Computed values

Crystal & Space group & Theory & Average distance between each Ca atom and its closest neighbour [angstrom] \\
\hline
Pb3CaO2Po2 & Imma, no. 74 & HSE06 & 2.180 \\